Al<sub>3</sub>CuRuFe (I4/mmm, #139) was studied in LDA (remark: doubtful: it includes the strain energy of another functional's geometry), where its ΔE<sub>mix</sub> vs. P4/mmm Fe<sub>2</sub>CuAl<sub>3</sub> and P4/mmm Ru<sub>2</sub>CuAl<sub>3</sub> equals 19.43 meV per atom.